Crystal & Symmetry & measured & Theory & Result \\
\hline
SnTe & P6$_{3}$/mmc & SnTe (Fm-3m): density = 6.48 g/cm³, cohesive energy = 568 kJ/mol, or 2.94 eV per atom (heats of formation) & r2SCAN+rVV10 & ρ 6.41 g/cc; E$_{coh}$ 3.14 eV/atom; electronic density of states at the Fermi level N(E$_{F}$) 0.225 per eV per atom \\
Ru3AlC & Pm-3m & - & r2SCAN meta-GGA & width of the hyperbolic energy window 0.00 eV; CIE 1976 a,b chroma 8; L* value 78; a* -7; CIE b* -4; smallest eigenvalue of the plasma frequency tensor 4.05 eV \\
RbPd$_{2}$Se$_{3}$ & P$\bar{3}$m1 & - & r2SCAN with independent particles and HSE06's gap & theoretical maximum solar cell efficiency for a film 50 nm thick 24.0 % \\
LiRh2Ge & Fm-3m & - & isotropic Eliashberg theory in PBEsol & T$_{c}$ (isotropic Migdal–Eliashberg) 0.0 K \\
CaHF & P4/nmm & - & r2SCAN meta-GGA & volume 13.4 Å^3/atom \\
LiAlS$_{2}$ & Pna2$_{1}$ & - & r2SCAN+rVV10 & maximum thickness-mode coupling k_t² for longitudinal bulk acoustic waves 2.5 %; maximum longitudinal piezoelectric strain coefficient 6.1 pC/N; e$_{33}$,max 0.38 C m⁻²; largest transverse piezoelectric stress coefficient e$_{31}$,f of a film clamped in plane 0.34 C m⁻²; highest longitudinal piezoelectric g constant 97.5 mV m/N; largest ratio of the squared effective piezoelectric coefficient e$_{31}$,f to the absolute permittivity 1.9 GPa \\
Ga$_{2}$BrF & I$\bar{4}$m2 & - & HSE06+D3 & net magnetization 0.00 μB/atom \\
MoS2 & P63/mmc & - & r2SCAN meta-GGA & net magnetization 0.00 μB/atom \\
Li$_{2}$PdZn & Fm$\bar{3}$m & - & r2SCAN meta-GGA & calculated bandgap energy 0.00 eV \\
ordered K$_{0.5}$Na$_{0.5}$ZnP & Pmma & - & r2SCAN meta-GGA & high-frequency dielectric constant 7.33 \\
CsCdP & Cmcm & - & HSE06 hybrid DFT & volume 38.7 Å^3/atom \\
SrP2O6 & P21/c & SrP2O6 (amorphous): refractive index = 1.5614 (at 546 nm, metaphosphate glass) & r2SCAN, of the electrons alone, at long wavelengths & birefringence 0.036; refractive index n 1.576 \\